Simulation summary

With r2SCAN+rVV10, we obtain for the (130) surface of In4SnBi4 in I4/m a work function of 4.2 eV.